{"formula": "SrPa₂O₆", "sg": "I4/mmm", "xc": "DFT (r2SCAN)", "theoretical density [g/cm³]": 8.68, "cohesive energy [eV atom⁻¹]": 7.33}
{"formula": "barium hexafluoroplumbate(IV)", "sg": "R3̄m", "xc": "DFT (r2SCAN)", "theoretical density [g/cm³]": 6.00, "decomposition energy (negative if stable) [meV/atom]": 12, "cohesive energy [eV atom⁻¹]": 4.22}
{"formula": "BiI", "sg": "P21/m", "xc": "r2SCAN+rVV10", "theoretical density [g/cm³]": 6.78, "decomposition energy (negative if stable) [meV/atom]": 21, "cohesive energy [eV atom⁻¹]": 2.32}
{"formula": "V₄FeIrSi₂", "sg": "Pm", "xc": "DFT (r2SCAN)", "theoretical density [g/cm³]": 8.36, "decomposition energy (negative if stable) [meV/atom]": 83, "cohesive energy [eV atom⁻¹]": 5.49, "DOS at the Fermi level [per eV per atom]": 0.62}